harmonic transition-state theory on rev-vdW-DF2 gives the reaction cyclo[CCHCHCHCHCH]* → cyclo[CCCHCHCHCH]* + H* on Ir(211) (remark: this method missed its lab check on barriers) a 200 °C forward rate constant, log10(k/s⁻¹) of 4.1, a 300 °C forward rate constant, log10(k/s⁻¹) of 5.7, a 400 °C forward rate constant, log10(k/s⁻¹) of 6.8 and a log₁₀(k_−1/s⁻¹), reverse step, per site with θ = 1 for each reacting adsorbate, T = 300 °C of 4.8.

harmonic transition-state theory on RPBE//rev-vdW-DF2 predicts that the reaction CH2C* → CHC* + H* on Ni(111) has a 200 °C forward rate constant, log10(k/s⁻¹) of 3.6, a 300 °C forward rate constant, log10(k/s⁻¹) of 5.2, a 400 °C forward rate constant, log10(k/s⁻¹) of 6.4 and a log₁₀(k_−1/s⁻¹), reverse step, per site with θ = 1 for each reacting adsorbate, T = 300 °C of 5.8.

harmonic transition-state theory on optB88-vdW//rev-vdW-DF2 predicts that the dissociation of adsorbed SiCl2F2 into adsorbed SiCl2F and F on the Ni/Si-terminated NiSi(111) surface (remark: the same calculation in rev-vdW-DF2 missed its lab check on barriers; the saddle is mainly another motion than the bond's breaking) has a 200 °C forward rate constant, log10(k/s⁻¹) of 4.5, a 300 °C forward rate constant, log10(k/s⁻¹) of 5.8, a 400 °C forward rate constant, log10(k/s⁻¹) of 6.7, a log₁₀(k_−1/s⁻¹), reverse step, per site with θ = 1 for each reacting adsorbate, T = 300 °C of -4.3 and a log10 of the reaction probability per incident gas molecule at 300 °C of -6.8.

harmonic transition-state theory on rev-vdW-DF2 gives dissociation of surface-bound cyclo[CH(SiCl2)CHCHCHCH] into cyclo[CH(SiCl)CHCHCHCH]* and Cl* on TaSi2(10-12) terminated by Si (remark: this method missed its lab check on barriers) a 200 °C forward rate constant, log10(k/s⁻¹) of 9.8, a 300 °C forward rate constant, log10(k/s⁻¹) of 10.4, a 400 °C forward rate constant, log10(k/s⁻¹) of 10.8 and a log₁₀(k_−1/s⁻¹), reverse step, per site with θ = 1 for each reacting adsorbate, T = 300 °C of 8.5.

harmonic transition-state theory on optB88-vdW//rev-vdW-DF2 gives HCl* + O* → OH* + Cl* on Ru(0001) (remark: the same calculation in rev-vdW-DF2 missed its lab check on barriers; a lower minimum lies just before the saddle) a base-10 logarithm of the per-site forward rate constant in s⁻¹ at 200 °C and unit coverages of 12.9, a base-10 logarithm of the per-site forward rate constant in s⁻¹ at 300 °C and unit coverages of 12.6 and a base-10 logarithm of the per-site forward rate constant in s⁻¹ at 400 °C and unit coverages of 12.5.

harmonic transition-state theory on rev-vdW-DF2 predicts that the reaction cyclo[C(CH2)CCHCHCH]* + O* → cyclo[C(CH)CCHCHCH]* + OH* on Pt(111) (remark: this method missed its lab check on barriers) has a base-10 logarithm of the per-site forward rate constant in s⁻¹ at 200 °C and unit coverages of -2.8, a base-10 logarithm of the per-site forward rate constant in s⁻¹ at 300 °C and unit coverages of 0.1, a base-10 logarithm of the per-site forward rate constant in s⁻¹ at 400 °C and unit coverages of 2.2 and a log₁₀(k_−1/s⁻¹), reverse step, per site with θ = 1 for each reacting adsorbate, T = 300 °C of 2.1.

harmonic transition-state theory on optB88-vdW//rev-vdW-DF2 predicts that CH2CH(a) → CH2(a) + CH(a) on the molybdenum (110) surface (remark: the same calculation in rev-vdW-DF2 missed its lab check on barriers; the barrier may be far too high, as the path may not begin at the reactant's lowest pose; only an estimate, as no saddle converged) has a 200 °C forward rate constant, log10(k/s⁻¹) of 3.7, a 300 °C forward rate constant, log10(k/s⁻¹) of 5.4, a 400 °C forward rate constant, log10(k/s⁻¹) of 6.6 and a log₁₀(k_−1/s⁻¹), reverse step, per site with θ = 1 for each reacting adsorbate, T = 300 °C of 0.4.

harmonic transition-state theory on RPBE//rev-vdW-DF2 gives HI* + Cl* → HCl* + I* on Co(0001) a base-10 logarithm of the per-site forward rate constant in s⁻¹ at 200 °C and unit coverages of 11.9, a base-10 logarithm of the per-site forward rate constant in s⁻¹ at 300 °C and unit coverages of 11.9, a base-10 logarithm of the per-site forward rate constant in s⁻¹ at 400 °C and unit coverages of 12.0 and a log₁₀(k_−1/s⁻¹), reverse step, per site with θ = 1 for each reacting adsorbate, T = 300 °C of 7.1.

harmonic transition-state theory on optB88-vdW//rev-vdW-DF2 predicts that SiI2CH3(ads) → CH3(ads) + SiI2(ads) on ZrSi2(021) (Si termination, axis order c < a < b) (remark: the same calculation in rev-vdW-DF2 missed its lab check on barriers; only an estimate, as no saddle converged) has a 200 °C forward rate constant, log10(k/s⁻¹) of -3.4, a 300 °C forward rate constant, log10(k/s⁻¹) of -0.6, a 400 °C forward rate constant, log10(k/s⁻¹) of 1.4 and a log₁₀(k_−1/s⁻¹), reverse step, per site with θ = 1 for each reacting adsorbate, T = 300 °C of -2.7.

harmonic transition-state theory on RPBE//rev-vdW-DF2 gives RuCl2(CO)3* + SiI3* → RuCl(CO)3* + SiClI3* on Ru/Si-terminated RuSi(110) (CsCl-type) (remark: further bonds break past the saddle) a base-10 logarithm of the per-site forward rate constant in s⁻¹ at 200 °C and unit coverages of 4.3, a base-10 logarithm of the per-site forward rate constant in s⁻¹ at 300 °C and unit coverages of 5.8, a base-10 logarithm of the per-site forward rate constant in s⁻¹ at 400 °C and unit coverages of 6.8 and a log₁₀(k_−1/s⁻¹), reverse step, per site with θ = 1 for each reacting adsorbate, T = 300 °C of 12.0.

harmonic transition-state theory on RPBE//rev-vdW-DF2 predicts that the dissociation of adsorbed Al(C2H5)2(CH3O) into adsorbed Al(C2H5)(CH3O) and C2H5 on the Al-terminated Al3Ta(110) surface (remark: an earlier saddle may be higher; no saddle, and the path may rise further) has a 200 °C forward rate constant, log10(k/s⁻¹) of 13.0, a 300 °C forward rate constant, log10(k/s⁻¹) of 13.1, a 400 °C forward rate constant, log10(k/s⁻¹) of 13.1, a log₁₀(k_−1/s⁻¹), reverse step, per site with θ = 1 for each reacting adsorbate, T = 300 °C of 11.2 and a log10 of the reaction probability per incident gas molecule at 300 °C of -0.1.

harmonic transition-state theory on optB88-vdW//rev-vdW-DF2 predicts that the surface reaction CH4_ads → CH3_ads + H_ads on Rh(111) with 4.0 × 10¹⁴ cm⁻² of preadsorbed CH (cell cross-section 1.01 nm^2) (remark: the same calculation in rev-vdW-DF2 missed its lab check on clean surfaces' barriers) has a 200 °C forward rate constant, log10(k/s⁻¹) of 4.4, a 300 °C forward rate constant, log10(k/s⁻¹) of 5.5, a 400 °C forward rate constant, log10(k/s⁻¹) of 6.2, a log₁₀(k_−1/s⁻¹), reverse step, per site with θ = 1 for each reacting adsorbate, T = 300 °C of 8.4 and a log10 γ (reaction probability per gas-phase collision with the surface, no blocking by the layer, 300 °C) of -5.2.

harmonic transition-state theory on rev-vdW-DF2 predicts that dissociation of surface-bound cyclo[CH(SiCl2)CHCHCHCH] into cyclo[CH(SiCl)CHCHCHCH]* and Cl* on NbSi2(10-12) terminated by Si (remark: this method missed its lab check on barriers) has a 200 °C forward rate constant, log10(k/s⁻¹) of 11.7, a 300 °C forward rate constant, log10(k/s⁻¹) of 11.9, a 400 °C forward rate constant, log10(k/s⁻¹) of 12.0 and a log₁₀(k_−1/s⁻¹), reverse step, per site with θ = 1 for each reacting adsorbate, T = 300 °C of 8.9.

harmonic transition-state theory on optB88-vdW//rev-vdW-DF2 gives the reaction AlClI3* → AlI3* + Cl* on Al/Ni-terminated NiAl(110) (remark: the same calculation in rev-vdW-DF2 missed its lab check on barriers; an adsorbate has partly split; no saddle was found on the path) a 200 °C forward rate constant, log10(k/s⁻¹) of 5.6, a 300 °C forward rate constant, log10(k/s⁻¹) of 7.0 and a 400 °C forward rate constant, log10(k/s⁻¹) of 8.0.

harmonic transition-state theory on rev-vdW-DF2 gives the elementary step CH3NC(CH3)NCHO* + * → CH3NC(CH3)NCO* + H* on Cu(111) (remark: this method missed its lab check on barriers) a 200 °C forward rate constant, log10(k/s⁻¹) of 2.1, a 300 °C forward rate constant, log10(k/s⁻¹) of 4.2, a 400 °C forward rate constant, log10(k/s⁻¹) of 5.6 and a log₁₀(k_−1/s⁻¹), reverse step, per site with θ = 1 for each reacting adsorbate, T = 300 °C of 8.8.

harmonic transition-state theory on optB88-vdW//rev-vdW-DF2 predicts that the reaction Al(N(CH3)2)(acac)* → Al(N(CH3)2)* + acac* on Al/Sc-terminated Al3Sc(111) (acac: acetylacetonate) (remark: the same calculation in rev-vdW-DF2 missed its lab check on barriers; DFT didn't follow the whole path) has a 200 °C forward rate constant, log10(k/s⁻¹) of 3.7, a 300 °C forward rate constant, log10(k/s⁻¹) of 5.4, a 400 °C forward rate constant, log10(k/s⁻¹) of 6.6 and a log₁₀(k_−1/s⁻¹), reverse step, per site with θ = 1 for each reacting adsorbate, T = 300 °C of 7.8.

harmonic transition-state theory on optB88-vdW//rev-vdW-DF2 predicts that dissociation of adsorbed CHCHC into CHCC* and H* on Al-terminated Al3Ti(110) (remark: the same calculation in rev-vdW-DF2 missed its lab check on barriers; the surface itself rearranges; the saddle is mainly another motion than the bond's breaking) has a 200 °C forward rate constant, log10(k/s⁻¹) of 0.9, a 300 °C forward rate constant, log10(k/s⁻¹) of 3.0, a 400 °C forward rate constant, log10(k/s⁻¹) of 4.5 and a log₁₀(k_−1/s⁻¹), reverse step, per site with θ = 1 for each reacting adsorbate, T = 300 °C of 4.2.

harmonic transition-state theory on rev-vdW-DF2 predicts that scission of surface-bound CHCHCH into surface-bound C2H2 and CH on the Al/Co termination of CoAl(110) (remark: this method missed its lab check on barriers) has a 200 °C forward rate constant, log10(k/s⁻¹) of 9.1, a 300 °C forward rate constant, log10(k/s⁻¹) of 9.8, a 400 °C forward rate constant, log10(k/s⁻¹) of 10.3 and a log₁₀(k_−1/s⁻¹), reverse step, per site with θ = 1 for each reacting adsorbate, T = 300 °C of 2.2.

harmonic transition-state theory on rev-vdW-DF2 predicts that the reaction Ni(iPr-dad)* → Ni* + iPr-dad* on Si-terminated NiSi2(111) (iPr-dad: 1,4-diisopropyl-1,4-diazabutadiene) (remark: this method missed its lab check on barriers; the saddle has no imaginary mode on a rigid slab; the barrier may be too low, as DFT didn't follow the whole path) has a 200 °C forward rate constant, log10(k/s⁻¹) of 5.8, a 300 °C forward rate constant, log10(k/s⁻¹) of 7.0, a 400 °C forward rate constant, log10(k/s⁻¹) of 7.8 and a log₁₀(k_−1/s⁻¹), reverse step, per site with θ = 1 for each reacting adsorbate, T = 300 °C of 3.7.

harmonic transition-state theory on rev-vdW-DF2 predicts that the cleavage of one Cl atom from adsorbed SiCl3 to form SiCl2* and Cl* on the Sc/Si termination of ScSi(010) (axes chosen so that c < a < b) (remark: this method missed its lab check on barriers; the program warned about an electronic state; the saddle has no imaginary mode on a rigid slab; the barrier may be too low, as DFT didn't follow the whole path) has a 200 °C forward rate constant, log10(k/s⁻¹) of 12.3, a 300 °C forward rate constant, log10(k/s⁻¹) of 12.3, a 400 °C forward rate constant, log10(k/s⁻¹) of 12.3 and a log₁₀(k_−1/s⁻¹), reverse step, per site with θ = 1 for each reacting adsorbate, T = 300 °C of 1.2.

harmonic transition-state theory on rev-vdW-DF2 predicts that the reaction Al(Me-amd)* → Al* + Me-amd* on Al/Rh-terminated RhAl(110) (Me-amd: N,N'-dimethylacetamidinate) (remark: this method missed its lab check on barriers; DFT didn't follow the whole path) has a 200 °C forward rate constant, log10(k/s⁻¹) of -3.2, a 300 °C forward rate constant, log10(k/s⁻¹) of -0.9, a 400 °C forward rate constant, log10(k/s⁻¹) of 0.8 and a log₁₀(k_−1/s⁻¹), reverse step, per site with θ = 1 for each reacting adsorbate, T = 300 °C of 9.4.

harmonic transition-state theory on RPBE//rev-vdW-DF2 gives the reaction Ti(NH3)F4* → Ti(NH3)F3* + F* on N/Ti-terminated TiN(100) a 200 °C forward rate constant, log10(k/s⁻¹) of -4.0, a 300 °C forward rate constant, log10(k/s⁻¹) of -1.2 and a 400 °C forward rate constant, log10(k/s⁻¹) of 0.7.

harmonic transition-state theory on r2SCAN+rVV10//rev-vdW-DF2 predicts that the reaction Mo(N(CH3)2)2* + H* → Mo(N(CH3)2)* + HN(CH3)2* on Si-terminated hexagonal MoSi2(10-11) (remark: the same calculation in rev-vdW-DF2 missed its lab check on barriers; a lower path, on which other bonds change too, may exist) has a base-10 logarithm of the per-site forward rate constant in s⁻¹ at 200 °C and unit coverages of -3.8, a base-10 logarithm of the per-site forward rate constant in s⁻¹ at 300 °C and unit coverages of -0.7, a base-10 logarithm of the per-site forward rate constant in s⁻¹ at 400 °C and unit coverages of 1.6 and a log₁₀(k_−1/s⁻¹), reverse step, per site with θ = 1 for each reacting adsorbate, T = 300 °C of -0.9.

harmonic transition-state theory on r2SCAN+rVV10//rev-vdW-DF2 predicts that the reaction CH3O(a) → HCHO(a) + H(a) on RhSi(011) in the MnP structure with Si termination (axes b < a < c) (remark: the same calculation in rev-vdW-DF2 missed its lab check on barriers) has a 200 °C forward rate constant, log10(k/s⁻¹) of -0.2, a 300 °C forward rate constant, log10(k/s⁻¹) of 1.9, a 400 °C forward rate constant, log10(k/s⁻¹) of 3.3 and a log₁₀(k_−1/s⁻¹), reverse step, per site with θ = 1 for each reacting adsorbate, T = 300 °C of 7.3.